Simulation summary

- Co4InSe8 (space group F-43m), neutral Co vacancy, 26-atom cell, from the pure elements: PET-OMat-S (machine-learned potential) formation energy 2.11 eV